r2SCAN+rVV10 predicts that the reaction NMe2* → NMe* + CH3* (ligand's decomposition on a metal; following HNMe2 → NMe2* + H) on pristine Cu(111) surface (slab model with a 0.88 nm² lateral cell) has a transition-state interatomic distance of the N–C bond broken in the reaction of 2.08 Å and a lower bound on the magnitude of the imaginary frequency at the transition state of 476 cm^-1.